{"compound": "4H-carborundum", "system": "P–Mg defect pair (PC–MgSi), 4H polytype, charge +1, spin 1, on the quasi-cubic site of C and the quasi-cubic site of Si, about Cs symmetry, nucleus: C with 4 Si at 1.87 to 1.90 Å, 2.85 Å from the atom with the most spin, mean of 2 alike", "method": "r2SCAN on HSE06 geometries", "net spin on the atom (in its Voronoi cell) [electrons]": 0.054}
{"compound": "m-hafnium(IV) oxide", "system": "O-site Br (BrO), charge 0, spin 1/2, on the O site with 3 Hf at a mean 2.08 Å, about C1 symmetry, nucleus: Hf with 6 O at 2.08 to 2.24 Å and 1 Br at 2.49 Å, with the most spin", "method": "r2SCAN on HSE06 geometries", "net spin on the atom (in its Voronoi cell) [electrons]": 0.330}
{"compound": "hafnium zirconate", "space_group": "Pc", "system": "Y–Ga defect pair (YZr–GaHf), polar orthorhombic phase, Hf and Zr in alternate (001) planes, charge -1, spin 1/2, about C1 symmetry, nucleus: Hf with 7 O at 2.03 to 2.29 Å, 2.29 Å from the atom with the most spin", "method": "PBEsol on HSE06 geometries", "remark": "this charge is never the stable one", "net spin on the atom (in its Voronoi cell) [electrons]": -0.010}